First-principles data

CuAgHgGeS3Te (space group P1) / r2SCAN+D3(BJ) / formation energy referenced to the Cm phases of Ag2HgGeS3Te and Cu2HgGeS3Te -0.461 meV/atom